At the transition-state theory on rev-vdW-DF2//r2SCAN+rVV10 level, the reaction [C6H6N]* + Hf(OiPr)4 → OiPr* + [C6H6N]Hf(OiPr)3 (Hf(OiPr)4 = tetraisopropoxohafnium) at a full inhibitor layer of aniline (bound by aniline + OH* → C6H6N* + H2O; 4.2 per nm²) on amorphous HfO2 with 6.7×10¹⁴ OH/cm² (A = 1.19 nm², P = 10 Pa) (remark: not checked against measurements; crowded by its periodic images; from a constrained structure, not a true saddle; one patch of a glass that a learned potential made; the separated products may be too high; with estimated vibrations) shows a log10 of net reaction events per site per second at 150 °C, disregarding competing reactions of -17.1, a log10 of net reaction events per site per second at 250 °C, disregarding competing reactions of -14.9 and a log10 of net reaction events per site per second at 350 °C, disregarding competing reactions of -13.3.
At the transition-state theory on rev-vdW-DF2//r2SCAN+rVV10 level, tricarbonyl(trimethylenemethane)ruthenium adsorbed on a full inhibitor layer of benzenethiol (bound by PhSH → C6H5S* + ½ H2; 1.9 per nm²) on Ru (0001), bare (1.57 nm² supercell) (remark: not checked against measurements; with estimated vibrations) shows a log10[k_des,mol (s⁻¹)] at 150 °C of 12.8.
At the transition-state theory on optB88-vdW//r2SCAN+rVV10 level, MoCl5 adsorbed on a full inhibitor layer of butanethiol (bound by BuSH → C4H9S* + ½ H2; 6.1 per nm²) on W (110), bare (A = 1.48 nm², P = 10 Pa) (remark: not checked against measurements; each molecule is taken to wait as the bound ion; the adsorbed precursor is ionized, so this holds only at about one per cell; with estimated vibrations) shows a log10 of the equilibrium fractional coverage by the intact molecule at 400 °C, ignoring reactions of -2.6.
At the optB88-vdW//r2SCAN+rVV10 level, Mo(CO)6 adsorbed on a full inhibitor layer of diethyl sulfide (bound by Et2S → C2H5S* + C2H5*; 2.2 per nm²), less one molecule per cell, on bare TiN(100) (1.78 nm² cell) (remark: not checked against measurements; the inhibitors move aside, over an unknown barrier) shows an adsorption energy for molecular (undissociated) adsorption, negative if favorable of -1.05 eV.
At the transition-state theory on rev-vdW-DF2//r2SCAN+rVV10 level, the reaction O-H* + HfCp(NMe2)3 → O-Hf(C5H5)(NMe2)2* + HNMe2 (HfCp(NMe2)3 = (cyclopentadienyl)tris(dimethylamido)hafnium) at a full inhibitor layer of CF3COOH (bound by CF3COOH + OH* → C2O2F3* + H2O; 3.4 per nm²), less one molecule per cell, on amorphous SiO2 with 4.1 OH per nm² (1.45 nm² cell, gas at 10 Pa) (remark: not checked against measurements; one patch of a glass that a learned potential made; the slab has a lower form; with estimated vibrations) shows a log10 of net reaction events per site per second at 150 °C, disregarding competing reactions of 3.5, a log10 of net reaction events per site per second at 250 °C, disregarding competing reactions of 2.2 and a log10 of net reaction events per site per second at 350 °C, disregarding competing reactions of 1.3.
According to transition-state theory on rev-vdW-DF2//r2SCAN+rVV10, the reaction [C4H9S]* + MoCl5 → Cl* + [C4H9S]MoCl4 at a full inhibitor layer of butanethiol (bound by BuSH → C4H9S* + ½ H2; 5.6 per nm²), less one molecule per cell, on Cu (110), bare (A = 1.08 nm², P = 10 Pa) (remark: not checked against measurements; from a constrained structure, not a true saddle; the adsorbed precursor is ionized, so this holds only at about one per cell; the top may be a constrained point on the way into the layer; with estimated vibrations) has a base-10 logarithm of the unimolecular rate constant from the adsorbed state in s⁻¹ at 400 °C of 8.2.
According to rev-vdW-DF2//r2SCAN+rVV10, the reaction [C4H9O3P]H* + MoCl5 → [C4H9O3P]MoCl4* + HCl at a full inhibitor layer of butylphosphonic acid (bound by BuPO3H2 + OH* → PC4H10O3* + H2O; 3.4 per nm²), less one molecule per cell, on amorphous MoO3 with 4.1 OH per nm² (a model of molybdenum's native oxide) (1.46 nm² cell) (remark: not checked against measurements; a chelated product may be lower; one patch of a glass that a learned potential made; the reference layer relaxed to a lower form) has a reaction energy from the separated reactants to the separated products of 0.36 eV.
According to rev-vdW-DF2//r2SCAN+rVV10, the reaction Mo(NtBu)2(NMe2)* + H2 → MoH(NtBu)(NHtBu)(NMe2)* on β-Si3N4(0001) with 6.0 OH and 6.0 NH per nm², carrying the product of O-H* + Mo(NtBu)2(NMe2)2 → O-Mo(NtBu)2(NMe2)* + HNMe2 (1.50 nm² cell) (remark: not checked against measurements; a lower path may exist; the precursor's own reaction is doubtful; the slab has a lower form) has a reaction barrier from the adsorbed state of 1.51 eV and an ETS relative to the separated reactants of 1.40 eV.
At the transition-state theory on ωB97M-V//r2SCAN+rVV10 level, the reaction O-H* + ZnEt2 → O-ZnEt* + C2H6 (ZnEt2 = diethylzinc) at a full inhibitor layer of (dimethylamino)trimethylsilane (bound by SiMe3(NMe2) + H* → SiC3H9* + C2H7N; 2.7 per nm²) on amorphous Al2O3 with 7.2×10¹⁴ OH/cm² (A = 1.11 nm², P = 10 Pa) (remark: not checked against measurements; one patch of a glass that a learned potential made; the slab has a lower form; with estimated vibrations) shows an Ea(from adsorbed state, 250 °C) in the Arrhenius rate law of 0.71 eV, a base-10 logarithm of the unimolecular rate constant from the adsorbed state in s⁻¹ at 250 °C of 5.2, a log10(k_−1/s⁻¹) for the reverse step at 250 °C of -3.9, a log10 of the desorption rate constant of the gaseous product in s⁻¹ at 250 °C of 12.4 and a log10 of the reaction probability at 250 °C of -5.0.